Calculations on MgBePb2P4 in I-4 with PET-OMAD-S (machine-learned potential) yield a G_VRH of 27.06 GPa, a Hill Young's modulus EH of 70.47 GPa, an elastic modulus C11 of 78.80 GPa, an elastic modulus C12 of 48.00 GPa, an elastic modulus C13 of 47.44 GPa and an elastic modulus C33 of 92.02 GPa. Calculations on CoPtMo2 in No. 25 with EAM (force field) yield a G_VRH of 22.76 GPa, a Hill Young's modulus EH of 64.94 GPa, a VRH Poisson's ratio of 0.427, an isotropic aggregate VP of 3.775 km s⁻¹, a S-wave velocity of the polycrystalline material of 1.351 km s⁻¹ and a Debye temperature from elastic constants of 185.9 K.